compound  case  theory  remark  ¹⁷O C_Q [MHz]
amorphous InGaZnO4  O atom (bonded to 1 In, 1 Ga and 1 Zn at 1.86 to 2.13 Å), defect-free, quenched sample 8  r2SCAN with semicore states  such values missed their lab check; a learned potential made the glass  -4.23